DFT results

Formula & Space group & System & Method & Result \\
\hline
D022 NbAl3 & I4/mmm & Pt substituting for Nb, 1 in 9 & DFT-PBEsol & near-Fermi-level density of states (DOS, window half-width ≈ 0.4 eV) 0.196 states/eV per atom \\
PtSeTe & P21/m & - & DFT-r2SCAN & near-Fermi-level density of states (DOS, window half-width ≈ 0.4 eV) 0.319 states/eV per atom \\
Hf$_{2}$RuSi$_{2}$ & C2/m, monoclinic & - & SOGGA & near-Fermi-level density of states (DOS, window half-width ≈ 0.4 eV) 0.487 states/eV per atom \\
Hf$_{4}$ZnInN$_{2}$ & P$\bar{6}$m2, hexagonal & substitutional Ni impurity at the Zn site (Ni$_{\mathrm{Zn}}$), 1 in 4 & DFT-r2SCAN & near-Fermi-level density of states (DOS, window half-width ≈ 0.4 eV) 0.326 states/eV per atom \\
L10 AuCu & P4/mmm & V substituting for Cu, 1 in 16 & DFT-r2SCAN & near-Fermi-level density of states (DOS, window half-width ≈ 0.4 eV) 0.340 states/eV per atom; degree of spin polarisation around E$_{F}$ 10.41 %; total spin magnetic moment of the cell 2.497 μB; largest atomic spin magnetic moment 2.344 μB \\
CoNi8 & I4/mmm & Pt substituting for Ni (next to 1 Co and 11 Ni), 1 in 24 & DFT-PBEsol & near-Fermi-level density of states (DOS, window half-width ≈ 0.4 eV) 1.366 states/eV per atom; degree of spin polarisation around E$_{F}$ -66.50 %; total spin magnetic moment of the cell 19.8 μB; largest atomic spin magnetic moment 1.823 μB \\
Sr$_{8}$ZnBi$_{5}$ & I$\bar{4}$, tetragonal & neutral interstitial H atom (H$_{\mathrm{i}}$), 28-atom cell & HISS & near-Fermi-level density of states (DOS, window half-width ≈ 0.4 eV) 0.272 states/eV per atom \\
PdAl$_{2}$ & Pnma, orthorhombic & - & optB88-vdW & near-Fermi-level density of states (DOS, window half-width ≈ 0.4 eV) 0.242 states/eV per atom \\
BaFe$_{2}$C$_{2}$ & I4/mmm, tetragonal & neutral vacancy on the Fe sublattice (V$_{\mathrm{Fe}}$), 25-atom cell & DFT-r2SCAN & near-Fermi-level density of states (DOS, window half-width ≈ 0.4 eV) 0.561 states/eV per atom \\
Ti$_{5}$Al$_{2}$C$_{3}$ & R$\bar{3}$m, rhombohedral & substitutional Ru impurity at the Al site (Ru$_{\mathrm{Al}}$), 1 in 8 & HISS & near-Fermi-level density of states (DOS, window half-width ≈ 0.4 eV) 0.317 states/eV per atom \\
Ir$_{2}$Rh$_{3}$ & P$\bar{1}$, triclinic & neutral vacancy on the Rh sublattice (V$_{\mathrm{Rh}}$) (site 3 of 3), 30-atom cell & BEEF-vdW & near-Fermi-level density of states (DOS, window half-width ≈ 0.4 eV) 1.208 states/eV per atom \\
Hf$_{2}$BC$_{3}$ & Imm2, orthorhombic & - & DFT-PBEsol & near-Fermi-level density of states (DOS, window half-width ≈ 0.4 eV) 0.292 states/eV per atom \\
SrAg$_{2}$Si$_{2}$ & I4/mmm, tetragonal & substitutional Cu impurity at the Ag site (Cu$_{\mathrm{Ag}}$), 25% Cu & DFT (LDA) & near-Fermi-level density of states (DOS, window half-width ≈ 0.4 eV) 0.327 states/eV per atom \\
AuIn3SnSb & Pmm2 & Zn substituting for Sn, 1 in 4 & DFT-PBEsol & near-Fermi-level density of states (DOS, window half-width ≈ 0.4 eV) 0.442 states/eV per atom \\
CrFe$_{2}$GaC & P4/mmm, tetragonal & neutral Ga-on-Fe antisite (Ga$_{\mathrm{Fe}}$), 30-atom cell & r2SCAN+rVV10 & near-Fermi-level density of states (DOS, window half-width ≈ 0.4 eV) 0.617 states/eV per atom; degree of spin polarisation around E$_{F}$ -28.46 %; total spin magnetic moment of the cell 34.15 μB; largest atomic spin magnetic moment 2.227 μB \\
NbNiSi & Imma, orthorhombic & neutral vacancy on the Nb sublattice (V$_{\mathrm{Nb}}$), 36-atom cell & DFT-PBEsol & near-Fermi-level density of states (DOS, window half-width ≈ 0.4 eV) 0.660 states/eV per atom \\
Mg$_{5}$LaY$_{2}$ & I4/mmm, tetragonal & neutral interstitial B atom (B$_{\mathrm{i}}$), 40-atom cell & DFT-HSE06 & near-Fermi-level density of states (DOS, window half-width ≈ 0.4 eV) 0.526 states/eV per atom \\
La$_{5}$P$_{4}$S & C2/m, monoclinic & substitutional B impurity at the P site (B$_{\mathrm{P}}$) (site 1 of 2), 1 in 12 & SG4 & near-Fermi-level density of states (DOS, window half-width ≈ 0.4 eV) 0.335 states/eV per atom \\
Pd5SnSe & P4/mmm & neutral Se-on-Pd antisite (12-fold site), 28-atom cell & DFT-HSE06 & near-Fermi-level density of states (DOS, window half-width ≈ 0.4 eV) 0.407 states/eV per atom \\
TiTa$_{2}$W$_{8}$ & C2/m, monoclinic & - & r2SCAN+SOC & near-Fermi-level density of states (DOS, window half-width ≈ 0.4 eV) 0.527 states/eV per atom \\
TiTa$_{4}$NbC$_{6}$ & Pmm2, orthorhombic & - & optB86b-vdW & near-Fermi-level density of states (DOS, window half-width ≈ 0.4 eV) 0.328 states/eV per atom \\
La$_{5}$B$_{2}$N$_{4}$O$_{2}$ & P$\bar{1}$, triclinic & substitutional Cl impurity at the O site (Cl$_{\mathrm{O}}$), 1 in 4 & r2SCAN+D3(BJ) & near-Fermi-level density of states (DOS, window half-width ≈ 0.4 eV) 0.258 states/eV per atom \\
Ta2PdS6 & C2/m & Cl substituting for S (site 2 of 3), 1 in 18 & rVV10 & near-Fermi-level density of states (DOS, window half-width ≈ 0.4 eV) 0.184 states/eV per atom \\
Rh$_{4}$Cu$_{2}$B$_{3}$ & Amm2, orthorhombic & - & DFT-HSE06 & near-Fermi-level density of states (DOS, window half-width ≈ 0.4 eV) 0.221 states/eV per atom \\